First-principles data

At the PBE0 level, MgZnO₂ (Cm, #8) shows a calculated energy band gap of 4.25 eV. Measurements on Mg0.5Zn0.5O (alloy) find a band gap of 4.5 eV (film, metastable solid solution).
At the DFT-PBE level, SnSiO₄ (I4̄, #82) (using the GeSiO₄ cell parameters) shows a calculated energy band gap of 3.40 eV.